{"compound": "MgLa2InN", "space_group": "#123", "system": "neutral point defect In(i), 30-atom supercell", "method": "vdW-DF3-opt2", "density of states within about 0.4 eV of the Fermi energy [states/eV per atom]": 0.477}
{"compound": "Ba3Mg2Zn", "space_group": "#123", "system": "point defect Cd(Zn), 1 in every 4 substituted", "method": "optB88-vdW", "density of states within about 0.4 eV of the Fermi energy [states/eV per atom]": 0.955}
{"compound": "Sn2Si5C2Ge5", "space_group": "#1", "method": "PBEsol", "density of states within about 0.4 eV of the Fermi energy [states/eV per atom]": 0.145}
{"compound": "TiPt4Ni3Si8", "space_group": "#6", "system": "neutral point defect Ni(Pt) (site 2 of 4), 32-atom supercell", "method": "HSE03", "density of states within about 0.4 eV of the Fermi energy [states/eV per atom]": 0.319}
{"compound": "Ca2Ni3CuSi2", "space_group": "#156", "system": "neutral point defect V(Si) (next to 3 Cu and 3 Ni), 32-atom supercell", "method": "r2SCAN", "density of states within about 0.4 eV of the Fermi energy [states/eV per atom]": 0.512}
{"compound": "Sc6SiSe3S2", "space_group": "#12", "system": "point defect Ti(Sc) (site 2 of 2), 1 in every 18 substituted", "method": "HSE06", "density of states within about 0.4 eV of the Fermi energy [states/eV per atom]": 0.357}
{"compound": "Mg14InSn", "space_group": "#123", "system": "neutral point defect V(Mg) (site 1 of 5), 32-atom supercell", "method": "r2SCAN", "remark": "doubtful", "density of states within about 0.4 eV of the Fermi energy [states/eV per atom]": 0.363}
{"compound": "Ag3AuSe2", "space_group": "#155", "method": "PBEsol", "density of states within about 0.4 eV of the Fermi energy [states/eV per atom]": 0.096}
{"compound": "HfZr4N4", "space_group": "#87", "system": "point defect Bi(Hf), 1 in every 4 substituted", "method": "PBEsol", "density of states within about 0.4 eV of the Fermi energy [states/eV per atom]": 0.367}
{"compound": "G-phase MnAl12", "system": "point defect Co(Al), with 4.17% cobalt", "method": "optB88-vdW", "density of states within about 0.4 eV of the Fermi energy [states/eV per atom]": 0.458}
{"compound": "MoCu3RuNi3", "space_group": "Pmm2", "method": "r2SCAN", "density of states within about 0.4 eV of the Fermi energy [states/eV per atom]": 1.083, "isotropic shear modulus μ (Hill approximation) [GPa]": 63.26, "E_VRH [GPa]": 172.9, "energy of mixing ΔE_mix (reference states: MoRu4Ni3 and MoCu4Ni3, both in space group Pmm2) [meV/atom]": 75.26, "polycrystalline Poisson's ratio ν (Hill average)": 0.366, "polycrystalline longitudinal sound velocity [km/s]": 5.541}
{"compound": "CaVB4", "space_group": "#191", "system": "point defect Mn(V), 1 in every 4 substituted", "method": "mBEEF", "remark": "doubtful: the average over energy may be far from the value at the Fermi level itself, and can even change the other way", "density of states within about 0.4 eV of the Fermi energy [states/eV per atom]": 0.358}